CuNiSn<sub>2</sub> [P-3m1, No. 164], In atom occupying a Sn lattice site, 1 in 18 by SevenNet-0 (machine-learned potential) -> substitution energy E<sub>sub</sub> 0.13 eV
Hf<sub>2</sub>RuSi<sub>2</sub> [C2/m, No. 12], Mn atom occupying a Ru lattice site, 1 in 6 by MACE-MPA-0 (machine-learned potential) -> substitution energy E<sub>sub</sub> 0.49 eV
CuSb<sub>2</sub>Ti<sub>5</sub> [C2/c, No. 15], Fe atom occupying a Cu lattice site, 1 in 4 by r²SCAN+rVV10 -> substitution energy E<sub>sub</sub> 0.41 eV
eulytite-type BGO, Pd atom occupying a Ge lattice site, 1 in 6 by HSE (remark: doubtful: it includes the strain energy of another functional's geometry) -> substitution energy E<sub>sub</sub> 7.18 eV